DFT results

Calculations on lanthanum oxyfluoride (001) covered by lithium fluoride (100) with r²SCAN+rVV10 yield an interfacial work of separation of 0.537 J/m2, a shortest interfacial contact distance of 1.87 Å and a dipole-induced potential shift at the interface of -1.08 eV.

Calculations on MgHgSe2 (No. 122) with DFT (r2SCAN) yield a mh* along the heaviest direction of 1.04 m₀, an energy separation between the highest and second-highest valence bands at the VBM k-point of 0.04 eV, a minimum energy spacing between the highest and second-highest valence bands near the band edge of 0.00 eV and an abs(Ev↑ − Ev↓) of 0.00 eV.

Calculations on a film of tungsten trioxide (001) on CaZnF4 (001) with r²SCAN+rVV10 with HSE06 band edges yield a VBO (WO3 − CaZnF4) of 1.06 eV and a CBO (WO3 − CaZnF4) of -5.10 eV.

With r²SCAN+rVV10, we obtain for tetragonal barium titanate (100) covered by cesium (100) (remark: this method failed a lab check: work of separation) an interfacial work of separation of 1.08 J/m2.

Calculations on a film of RbLuS2 (0001) on cubic zinc sulfide (111)A with r²SCAN+rVV10 with HSE06 band edges yield a VBO (RbLuS2 − ZnS) of 2.74 eV and a CBO (RbLuS2 − ZnS) of 2.57 eV.

With r²SCAN+rVV10 with HSE06 band edges, we obtain for Ni(111) on HfO2(001) (baddeleyite structure) an electron injection barrier of 1.89 eV. Experimentally, Ni on HfO2 has a Schottky barrier for electrons of 3.4 eV (ALD film on (100) Si, internal photoemission).

With r²SCAN+rVV10, we obtain for hafnium diselenide (0001) covered by ruthenium ditelluride (110), lattice match 2 an interfacial work of separation of 0.209 J/m2, a shortest interfacial contact distance of 3.02 Å and a dipole-induced potential shift at the interface of -0.296 eV.

Calculations on the gallium arsenide–In0.1875Al0.5Ga0.3125As heterointerface, (001) orientation, at the in-plane lattice constant of GaAs with HSE06+SOC yield a CBO (In0.1875Al0.5Ga0.3125As − GaAs) of 0.247 eV, a VBO (GaAs − In0.1875Al0.5Ga0.3125As) of 0.224 eV, a calculated bandgap of GaAs of 1.30 eV and a calculated bandgap of In0.1875Al0.5Ga0.3125As of 1.78 eV.

Calculations on InO (indium monoxide) (No. 139) with DFT (r2SCAN) yield a shear modulus G of 27 GPa and an E of 75 GPa.

Calculations on the germanium–ZnS0.3125Se0.625Te0.0625 heterointerface, (110) orientation, at the in-plane lattice constant of GaAs with HSE06+SOC yield a VBO (Ge − ZnS0.3125Se0.625Te0.0625) of 1.53 eV, a calculated bandgap of Ge of 0.711 eV and a calculated bandgap of ZnS0.3125Se0.625Te0.0625 of 2.27 eV.

Calculations on the potassium tantalate–K0.5Na0.5Ta0.25Sb0.75O3 heterointerface, (001) orientation, at the in-plane lattice constant of SrTiO3 with a dielectric-dependent hybrid+SOC (remark: this method failed a lab check: barrier for electrons) yield a CBO (K0.5Na0.5Ta0.25Sb0.75O3 − KTaO3) of -0.299 eV.

With r²SCAN+rVV10, we obtain for Ru(0001) on YF3(010) (β-YF3 structure) (remark: this method failed a lab check: a work of adhesion's change between two substrates) an interfacial work of separation of 0.460 J/m2, an effective work of adhesion min(W_sep, 2γ_metal) of 0.459 J/m2 and a wetting angle of 149 deg.

Calculations on P-3m1 CaMg2As2(0001) on Fd-3m Si(111), fit 2 with r²SCAN+rVV10 yield a shortest interfacial contact distance of 2.45 Å.

Calculations on the interface between beryllium and InAlAs2 (001) with r²SCAN with HSE06 band edges (remark: this method failed a lab check: a barrier's change between two contacts on one III–V crystal; this method failed a lab check: a barrier's change between two nitrides or other such compounds on Si or Ge) yield an electron injection barrier of 0.346 eV and a hole injection barrier of 1.01 eV.

With r²SCAN+rVV10 with HSE06 band edges, we obtain for a film of cadmium metaarsenate (10-11) on tin disulfide (0001) a VBO (CdAs2O6 − SnS2) of -1.72 eV and a CBO (CdAs2O6 − SnS2) of 0.223 eV.

With r²SCAN+rVV10, we obtain for Fm-3m Pt(111) on P-6m2 WC(11-20), fit 4 an interfacial work of separation of 4.85 J/m2, a shortest interfacial contact distance of 2.02 Å and a ΔΦ (Pt relative to WC) of 1.06 eV.

With r²SCAN+rVV10, we obtain for lanthanum oxyorthosilicate (010) covered by niobium diboride (10-11) (remark: this method failed a lab check: work of separation) an interfacial work of separation of 0.979 J/m2.

Calculations on HfRu (110) on an Al4SiC4 (10-10) substrate with r²SCAN+rVV10 with HSE06 band edges (remark: this method failed a lab check: a barrier's change between two metals on one substrate) yield an electron injection barrier of 0.923 eV and a hole injection barrier of 1.01 eV.

With r²SCAN+rVV10 with HSE06 band edges, we obtain for vanadium diboride (10-12) on a magnesium oxide (100) substrate (remark: this method failed a lab check: a barrier's change between two metals on one substrate) an electron injection barrier of 2.93 eV and a hole injection barrier of 3.76 eV.

Calculations on AlInP2 (112) [zincblende (110)] covered by lithium zinc nitride (110), lattice match 2 with r²SCAN+rVV10 yield an interfacial work of separation of 1.20 J/m2, a shortest interfacial contact distance of 1.85 Å and a dipole-induced potential shift at the interface of -1.44 eV.

Calculations on Bi2OS2 (001) covered by iron platinum (001) with r²SCAN+rVV10 yield a shortest interfacial contact distance of 2.38 Å and a dipole-induced potential shift at the interface of 0.570 eV.

Calculations on erbium oxyselenide (0001) covered by Ti2AlN (0001) with r²SCAN+rVV10 (remark: this method failed a lab check: work of separation) yield an interfacial work of separation of 2.36 J/m2.

Calculations on R-3m Ba3Nb2O8(01-12) on I4/mmm Ba2SnO4(001) with r²SCAN+rVV10 with HSE06 band edges yield a VBO (Ba3Nb2O8 − Ba2SnO4) of -1.77 eV and a CBO (Ba3Nb2O8 − Ba2SnO4) of 0.00174 eV.

Calculations on the cadmium selenide–Hg0.1875Cd0.8125Se heterointerface, (001) orientation, at the in-plane lattice constant of CdSe with HSE06+SOC yield a CBO (Hg0.1875Cd0.8125Se − CdSe) of -0.226 eV, a VBO (CdSe − Hg0.1875Cd0.8125Se) of -0.125 eV, a calculated bandgap of CdSe of 1.39 eV and a calculated bandgap of Hg0.1875Cd0.8125Se of 1.04 eV.

Calculations on barium peroxide (001) covered by YPt2 (100) with r²SCAN+rVV10 yield a shortest interfacial contact distance of 2.07 Å and a dipole-induced potential shift at the interface of -0.149 eV.

Calculations on MnCoGa (No. 164) with DFT (r2SCAN) yield an ε_misfit on Si(001) (best simple lattice match) of 10.8 %.

Calculations on Im-3m Na(110) on R-3m Bi4Se3(0001) with r²SCAN+rVV10 yield an interfacial work of separation of 0.951 J/m2, a shortest interfacial contact distance of 2.79 Å and a ΔΦ (Na relative to Bi4Se3) of -2.13 eV.

Calculations on Ba4Bi2O (No. 107) with HSE06 with spin-orbit coupling where it matters, averaged at 300 K, over all directions yield a direction-averaged hole mass from HSE06 of 0.17 m₀.

With r²SCAN+rVV10, we obtain for lithium chloride (100) covered by copper (100) (remark: this method failed a lab check: work of separation) an interfacial work of separation of 0.443 J/m2.

Calculations on the Si0.125Ge0.84375Sn0.03125–Si0.59375Ge0.40625 heterointerface, (001) orientation, at the in-plane lattice constant of Si with HSE06+SOC yield a CBO (Si0.59375Ge0.40625 − Si0.125Ge0.84375Sn0.03125) of -0.169 eV, a VBO (Si0.125Ge0.84375Sn0.03125 − Si0.59375Ge0.40625) of 0.565 eV, a calculated bandgap of Si0.125Ge0.84375Sn0.03125 of 0.435 eV and a calculated bandgap of Si0.59375Ge0.40625 of 0.831 eV.

Calculations on the Sr-ended strontium hafnate (101)–titanium nitride (001) interface with r²SCAN+rVV10 yield an interfacial separation of 2.31 Å.

Calculations on a film of cubic hafnium oxide (111) on SrBiO3 (011), lattice match 2 with r²SCAN+rVV10 with HSE06 band edges yield a VBO (HfO2 − SrBiO3) of -2.69 eV and a CBO (HfO2 − SrBiO3) of 1.65 eV.